Computed values

- Hf2TiN3 (space group P21/m), (100) surface, 5.4 Å film: HSE06 density of states within about 0.2 eV of the Fermi level 0.190 states/eV per atom
- TaHfN (space group P4/nmm): PBEsol density of states within about 0.2 eV of the Fermi level 0.487 states/eV per atom, shear modulus (Hill average) 111.8 GPa, Young's modulus (Hill average) 290.3 GPa, elastic constant C11 331.5 GPa, elastic constant C12 187.5 GPa, elastic constant C13 170.8 GPa
- Sc4Ge2O(100) (space group I4/mmm), 10.3 Å film: vdW-DF3-opt1 density of states within about 0.2 eV of the Fermi level 1.000 states/eV per atom
- Ir5MoTi4(110) (space group P4/mmm), 8.1 Å film: r2SCAN density of states within about 0.2 eV of the Fermi level 0.765 states/eV per atom
- In2Ag4Au3 (space group C2/m): OFR2 density of states within about 0.2 eV of the Fermi level 0.303 states/eV per atom
- Sn6Cu3Co(001) (space group P2_1/c), 9.1 Å film: r2SCAN+rVV10 density of states within about 0.2 eV of the Fermi level 0.408 states/eV per atom
- NiNb2(100) (space group I4/mcm), 12.3 Å film: r2SCAN density of states within about 0.2 eV of the Fermi level 1.101 states/eV per atom
- Al2InZn2 (space group I4/mmm): BEEF-vdW density of states within about 0.2 eV of the Fermi level 0.303 states/eV per atom
- ZrNi2Al5 (space group I4/mmm), (100) surface, 10.0 Å film: r2SCAN density of states within about 0.2 eV of the Fermi level 0.408 states/eV per atom
- AuNi(001) (space group P4/nmm), 6.9 Å film: LDA density of states within about 0.2 eV of the Fermi level 1.169 states/eV per atom, spin polarisation near the Fermi level -65.44 %, largest spin moment on one atom 0.552 μB, magnetocrystalline anisotropy (positive for an easy axis) 0.347 meV/atom, magnetocrystalline anisotropy per area of the film (positive for an easy axis) 2.845 mJ/m², orbital moment of the most magnetic element 0.053 μB
- PtNi2Ag3O6 (space group C2/m), (010) surface, 13.5 Å film: r2SCAN+rVV10 density of states within about 0.2 eV of the Fermi level 0.363 states/eV per atom, spin polarisation near the Fermi level 69.98 %, largest spin moment on one atom 1.466 μB
- PdRhAs (space group P4/nmm): HSE06 density of states within about 0.2 eV of the Fermi level 0.124 states/eV per atom